Calculations on Ca2 Ga1 Ir2 Zn3 [Cm, monoclinic] with r2SCAN yield a lightness (L*) of 82, a colour parameter a* of -2, a CIE 1976 b* coordinate of 3 and a metric chroma C*ab of 3. With r2SCAN, we obtain for Pt1 Rh2 Sr6 [P-31m, trigonal] a lightness (L*) of 73, a colour parameter a* of 2, a CIE 1976 b* coordinate of 5 and a metric chroma C*ab of 6. With r2SCAN, we obtain for Cu2 Pd3 Sr3 [Cmcm, orthorhombic] a lightness (L*) of 73, a colour parameter a* of 2, a CIE 1976 b* coordinate of 4 and a metric chroma C*ab of 4. With r2SCAN, we obtain for Mg1 N1 Sn1 Y2 [P4/mmm, tetragonal] a lightness (L*) of 70, a colour parameter a* of -3, a CIE 1976 b* coordinate of -1 and a metric chroma C*ab of 4.